crystal, symmetry, system, theory, result, expt.
tetragonal Ru₄Pt₃, #139, -, r2SCAN, density 16.45 g/cm³; energy above competing phases 1 meV/atom; cohesive energy 6.06 eV/atom; states at Fermi level 0.75 per eV per atom, -
triclinic ZnBeAlSi₂N₅, #1, -, r2SCAN, formation energy -1.24 eV per atom, -
monoclinic TlTi₄V₂O₄N₄, #4, -, r2SCAN, formation energy -2.13 eV per atom, -
triclinic Hf₆Zr₄SnO₂₁, #2, -, r2SCAN, net magnetic moment 0.00 μB per atom, -
stibiotantalite (TaSbO₄), -, -, r2SCAN, density 7.49 g/cm³; energy above competing phases -35 meV/atom; cohesive energy 6.07 eV/atom, density 7.53 g/cm³ (stibiotantalite)
triclinic Na₅Fe₆O₁₂ (1̄ 1 4) surface, #2, -, r2SCAN+U+rVV10, surface energy 0.76 J/m², -
ThZr3S8, P-3m1, neutral S vacancy, r2SCAN+D4, change of the net moment by a vacancy 1.81 μB, -
orthorhombic KTlLa₄O₄Te₃, #65, -, r2SCAN, mean surface energy of the equilibrium shape 0.22 J/m²; share of the equilibrium shape on its main form of face 73 %; flatness of the equilibrium shape 7.02; elongation of the equilibrium shape 1.06; formation energy of a 5 nm particle -2.614 eV per atom, -
monoclinic AgRu(SO₄)₂ (1 1 2) surface, #12, -, r2SCAN, surface energy 0.50 J/m², -
tetragonal La₂O₂Te (lanthanum oxytelluride), #139, (1 0 3) surface plane, r2SCAN+rVV10, ionization potential 3.69 eV, -
Ca7Mg10Al16Te40, R3, -, r2SCAN, net magnetic moment 0.00 μB per atom, -
orthorhombic Rh₃SnBi, #62, -, r2SCAN, density 11.66 g/cm³; energy above competing phases 34 meV/atom; cohesive energy 4.64 eV/atom; states at Fermi level 0.53 per eV per atom, -
cubic strontium difluoride, -, -, HSE06, theoretical least direct gap 9.12 eV, -
tetragonal In₂AlSb₃, #119, -, G0W0 with spin-orbit coupling, theoretical band gap 0.75 eV, -
tetragonal Zr₂HTe, #129, -, r2SCAN+rVV10, net magnetic moment 0.00 μB per atom, -
Ba3MgAu4, Cmcm, compare: mixture, BEEF-vdW against the same mixture relaxed again, energy in BEEF-vdW above the mixture of its competing phases 13 meV per atom, -